{"compound": "As + Pt system (two neutral atoms in free space)", "system": "lowest state found, impact parameter b = 0, vs. E_cm", "method": "scalar-relativistic PBE0", "remark": "not checked against measurements; lacks spin-orbit coupling, which matters here", "closest-approach distance at 1 eV [Å]": 1.742, "closest-approach distance at 3 eV [Å]": 1.685, "closest-approach distance at 10 eV [Å]": 1.560, "closest-approach distance at 30 eV [Å]": 1.383, "closest-approach distance at 100 eV [Å]": 1.148}
{"compound": "Ne + W system (two neutral atoms in free space)", "system": "lowest state found, impact parameter b = 0, vs. E_cm", "method": "scalar-relativistic r2SCAN", "remark": "not checked against measurements; lacks spin-orbit coupling, which matters here", "closest-approach distance at 1 eV [Å]": 2.135, "closest-approach distance at 3 eV [Å]": 1.788, "closest-approach distance at 10 eV [Å]": 1.475, "closest-approach distance at 30 eV [Å]": 1.227, "closest-approach distance at 100 eV [Å]": 0.943, "closest-approach distance at 300 eV [Å]": 0.718}
{"compound": "an isolated pair of neutral Si and Sr atoms", "system": "lowest electronic state found, head-on collision, by centre-of-mass energy", "method": "scalar-relativistic r2SCAN", "remark": "not checked against measurements", "closest-approach distance at 1 eV [Å]": 2.088, "closest-approach distance at 3 eV [Å]": 1.898, "closest-approach distance at 10 eV [Å]": 1.604, "closest-approach distance at 30 eV [Å]": 1.333, "closest-approach distance at 100 eV [Å]": 1.035, "closest-approach distance at 300 eV [Å]": 0.749}
{"compound": "Cu + Hf system (two neutral atoms in free space)", "system": "lowest state found, impact parameter b = 0, vs. E_cm", "method": "scalar-relativistic ωB97M-V", "remark": "not checked against measurements", "closest-approach distance at 300 eV [Å]": 0.854, "closest-approach distance at 1000 eV [Å]": 0.646, "closest-approach distance at 3000 eV [Å]": 0.4717}
{"compound": "Si + Pt system (two neutral atoms in free space)", "system": "lowest state found, impact parameter b = 0, vs. E_cm", "method": "scalar-relativistic r2SCAN", "remark": "not checked against measurements; lacks spin-orbit coupling, which matters here", "closest-approach distance at 1 eV [Å]": 1.590, "closest-approach distance at 3 eV [Å]": 1.545, "closest-approach distance at 10 eV [Å]": 1.436, "closest-approach distance at 30 eV [Å]": 1.270, "closest-approach distance at 100 eV [Å]": 1.037, "closest-approach distance at 300 eV [Å]": 0.809}
{"compound": "an isolated pair of neutral Nb and Sb atoms", "system": "lowest electronic state found, head-on collision, by centre-of-mass energy", "method": "scalar-relativistic r2SCAN", "remark": "not checked against measurements", "closest-approach distance at 1 eV [Å]": 2.020, "closest-approach distance at 3 eV [Å]": 1.934, "closest-approach distance at 10 eV [Å]": 1.757, "closest-approach distance at 30 eV [Å]": 1.522, "closest-approach distance at 100 eV [Å]": 1.225, "closest-approach distance at 300 eV [Å]": 0.951}
{"compound": "Cl + Fe system (two neutral atoms in free space)", "system": "lowest state found, impact parameter b = 0, vs. E_cm", "method": "scalar-relativistic Hartree-Fock", "remark": "not checked against measurements", "closest-approach distance at 1 eV [Å]": 1.692, "closest-approach distance at 3 eV [Å]": 1.623, "closest-approach distance at 10 eV [Å]": 1.448, "closest-approach distance at 30 eV [Å]": 1.198, "closest-approach distance at 100 eV [Å]": 0.908, "closest-approach distance at 300 eV [Å]": 0.694}
{"compound": "an isolated pair of neutral Cl and Hf atoms", "system": "lowest electronic state found, head-on collision, by centre-of-mass energy", "method": "scalar-relativistic CCSD(T)", "remark": "not checked against measurements", "closest-approach distance at 300 eV [Å]": 0.819, "closest-approach distance at 1000 eV [Å]": 0.583}
{"compound": "N + La system (two neutral atoms in free space)", "system": "lowest state found, impact parameter b = 0, vs. E_cm", "method": "scalar-relativistic r2SCAN", "remark": "not checked against measurements; r2SCAN's free La atom has a configuration that isn't the lowest in CCSD(T)", "closest-approach distance at 1 eV [Å]": 1.366, "closest-approach distance at 3 eV [Å]": 1.331, "closest-approach distance at 10 eV [Å]": 1.242, "closest-approach distance at 30 eV [Å]": 1.105, "closest-approach distance at 100 eV [Å]": 0.901}
{"compound": "Si + Lu system (two neutral atoms in free space)", "system": "lowest state found, impact parameter b = 0, vs. E_cm", "method": "scalar-relativistic PBE0", "remark": "not checked against measurements", "closest-approach distance at 1000 eV [Å]": 0.556, "closest-approach distance at 3000 eV [Å]": 0.3872}
{"compound": "Cl + Sr system (two neutral atoms in free space)", "system": "lowest state found, impact parameter b = 0, vs. E_cm", "method": "scalar-relativistic Hartree-Fock", "remark": "not checked against measurements", "closest-approach distance at 1 eV [Å]": 1.948, "closest-approach distance at 3 eV [Å]": 1.864, "closest-approach distance at 10 eV [Å]": 1.675, "closest-approach distance at 30 eV [Å]": 1.410, "closest-approach distance at 100 eV [Å]": 1.075, "closest-approach distance at 300 eV [Å]": 0.798}
{"compound": "an isolated pair of neutral Cr and Sn atoms", "system": "lowest electronic state found, head-on collision, by centre-of-mass energy", "method": "scalar-relativistic MP2", "remark": "not checked against measurements", "closest-approach distance at 1000 eV [Å]": 0.610, "closest-approach distance at 3000 eV [Å]": 0.4302}
{"compound": "Ca + Mn system (two neutral atoms in free space)", "system": "lowest state found, impact parameter b = 0, vs. E_cm", "method": "scalar-relativistic PBE0", "remark": "not checked against measurements", "closest-approach distance at 1000 eV [Å]": 0.4935, "closest-approach distance at 3000 eV [Å]": 0.3301}
{"compound": "Fe + W system (two neutral atoms in free space)", "system": "lowest state found, impact parameter b = 0, vs. E_cm", "method": "scalar-relativistic MP2", "remark": "not checked against measurements; lacks spin-orbit coupling, which matters here; less sure, as one determinant describes the pair poorly; far from CCSD(T), as second order isn't enough", "closest-approach distance at 1 eV [Å]": 1.426}
{"compound": "an isolated pair of neutral Si and Hf atoms", "system": "lowest electronic state found, head-on collision, by centre-of-mass energy", "method": "scalar-relativistic MP2", "remark": "not checked against measurements", "closest-approach distance at 300 eV [Å]": 0.790, "closest-approach distance at 1000 eV [Å]": 0.559}
{"compound": "Ar + W system (two neutral atoms in free space)", "system": "lowest state found, impact parameter b = 0, vs. E_cm", "method": "scalar-relativistic Hartree-Fock", "remark": "not checked against measurements; lacks spin-orbit coupling, which matters here", "closest-approach distance at 1 eV [Å]": 2.488, "closest-approach distance at 3 eV [Å]": 2.094, "closest-approach distance at 10 eV [Å]": 1.736, "closest-approach distance at 30 eV [Å]": 1.420, "closest-approach distance at 100 eV [Å]": 1.100}
{"compound": "K + Pb system (two neutral atoms in free space)", "system": "lowest state found, impact parameter b = 0, vs. E_cm", "method": "scalar-relativistic CCSD(T)", "remark": "not checked against measurements", "closest-approach distance at 300 eV [Å]": 0.891, "closest-approach distance at 1000 eV [Å]": 0.641}
{"compound": "an isolated pair of neutral Pd and Re atoms", "system": "lowest electronic state found, head-on collision, by centre-of-mass energy", "method": "scalar-relativistic LDA", "remark": "not checked against measurements", "closest-approach distance at 300 eV [Å]": 0.955, "closest-approach distance at 1000 eV [Å]": 0.728, "closest-approach distance at 3000 eV [Å]": 0.536}
{"compound": "Mg + Ca system (two neutral atoms in free space)", "system": "lowest state found, impact parameter b = 0, vs. E_cm", "method": "scalar-relativistic CCSD(T)", "remark": "not checked against measurements; less sure, as one determinant describes the pair poorly", "closest-approach distance at 1 eV [Å]": 2.720, "closest-approach distance at 3 eV [Å]": 2.262, "closest-approach distance at 10 eV [Å]": 1.642}
{"compound": "Ti + Mn system (two neutral atoms in free space)", "system": "lowest state found, impact parameter b = 0, vs. E_cm", "method": "scalar-relativistic LDA", "remark": "not checked against measurements", "closest-approach distance at 1000 eV [Å]": 0.503, "closest-approach distance at 3000 eV [Å]": 0.337}
{"compound": "Mn + Ni system (two neutral atoms in free space)", "system": "lowest state found, impact parameter b = 0, vs. E_cm", "method": "scalar-relativistic LDA", "remark": "not checked against measurements", "closest-approach distance at 1000 eV [Å]": 0.518, "closest-approach distance at 3000 eV [Å]": 0.3642}
{"compound": "Te + Tl system (two neutral atoms in free space)", "system": "lowest state found, impact parameter b = 0, vs. E_cm", "method": "scalar-relativistic LDA", "remark": "not checked against measurements", "closest-approach distance at 300 eV [Å]": 1.039, "closest-approach distance at 1000 eV [Å]": 0.779, "closest-approach distance at 3000 eV [Å]": 0.573}
{"compound": "an isolated pair of neutral Rh and Bi atoms", "system": "lowest electronic state found, head-on collision, by centre-of-mass energy", "method": "scalar-relativistic ωB97M-V", "remark": "not checked against measurements", "closest-approach distance at 300 eV [Å]": 1.014, "closest-approach distance at 1000 eV [Å]": 0.759, "closest-approach distance at 3000 eV [Å]": 0.557}
{"compound": "C + S system (two neutral atoms in free space)", "system": "lowest state found, impact parameter b = 0, vs. E_cm", "method": "scalar-relativistic MP2", "remark": "not checked against measurements", "closest-approach distance at 1 eV [Å]": 1.149, "closest-approach distance at 3 eV [Å]": 1.121, "closest-approach distance at 10 eV [Å]": 1.046, "closest-approach distance at 30 eV [Å]": 0.920, "closest-approach distance at 100 eV [Å]": 0.712, "closest-approach distance at 300 eV [Å]": 0.4828}
{"compound": "an isolated pair of neutral Na and Ga atoms", "system": "lowest electronic state found, head-on collision, by centre-of-mass energy", "method": "scalar-relativistic MP2", "remark": "not checked against measurements", "closest-approach distance at 1 eV [Å]": 2.083, "closest-approach distance at 3 eV [Å]": 1.803, "closest-approach distance at 10 eV [Å]": 1.432, "closest-approach distance at 30 eV [Å]": 1.136, "closest-approach distance at 100 eV [Å]": 0.876, "closest-approach distance at 300 eV [Å]": 0.657}
{"compound": "Be + Zn system (two neutral atoms in free space)", "system": "lowest state found, impact parameter b = 0, vs. E_cm", "method": "scalar-relativistic PBE0", "remark": "not checked against measurements", "closest-approach distance at 1000 eV [Å]": 0.2984, "closest-approach distance at 3000 eV [Å]": 0.1813}
{"compound": "Mn + Ag system (two neutral atoms in free space)", "system": "lowest state found, impact parameter b = 0, vs. E_cm", "method": "scalar-relativistic Hartree-Fock", "remark": "not checked against measurements", "closest-approach distance at 1000 eV [Å]": 0.605, "closest-approach distance at 3000 eV [Å]": 0.426}
{"compound": "Se + Rh system (two neutral atoms in free space)", "system": "lowest state found, impact parameter b = 0, vs. E_cm", "method": "scalar-relativistic MP2", "remark": "not checked against measurements", "closest-approach distance at 1 eV [Å]": 1.689, "closest-approach distance at 3 eV [Å]": 1.636, "closest-approach distance at 30 eV [Å]": 1.339, "closest-approach distance at 100 eV [Å]": 1.107, "closest-approach distance at 300 eV [Å]": 0.882, "closest-approach distance at 1000 eV [Å]": 0.636}
{"compound": "Mo + Te system (two neutral atoms in free space)", "system": "lowest state found, impact parameter b = 0, vs. E_cm", "method": "scalar-relativistic PBE0", "remark": "not checked against measurements", "closest-approach distance at 1 eV [Å]": 2.010, "closest-approach distance at 3 eV [Å]": 1.924, "closest-approach distance at 10 eV [Å]": 1.752, "closest-approach distance at 30 eV [Å]": 1.531, "closest-approach distance at 100 eV [Å]": 1.235, "closest-approach distance at 300 eV [Å]": 0.962}
{"compound": "Ca + Ag system (two neutral atoms in free space)", "system": "lowest state found, impact parameter b = 0, vs. E_cm", "method": "scalar-relativistic MP2", "remark": "not checked against measurements", "closest-approach distance at 1 eV [Å]": 2.038, "closest-approach distance at 3 eV [Å]": 1.869, "closest-approach distance at 10 eV [Å]": 1.604, "closest-approach distance at 30 eV [Å]": 1.342, "closest-approach distance at 100 eV [Å]": 1.054, "closest-approach distance at 300 eV [Å]": 0.815}
{"compound": "Xe + La system (two neutral atoms in free space)", "system": "lowest state found, impact parameter b = 0, vs. E_cm", "method": "scalar-relativistic ωB97M-V", "remark": "not checked against measurements", "closest-approach distance at 1000 eV [Å]": 0.753, "closest-approach distance at 3000 eV [Å]": 0.538}
{"compound": "Si + Cu system (two neutral atoms in free space)", "system": "lowest state found, impact parameter b = 0, vs. E_cm", "method": "scalar-relativistic LDA", "remark": "not checked against measurements", "closest-approach distance at 1 eV [Å]": 1.562, "closest-approach distance at 3 eV [Å]": 1.488, "closest-approach distance at 10 eV [Å]": 1.327, "closest-approach distance at 30 eV [Å]": 1.113, "closest-approach distance at 100 eV [Å]": 0.876, "closest-approach distance at 300 eV [Å]": 0.678}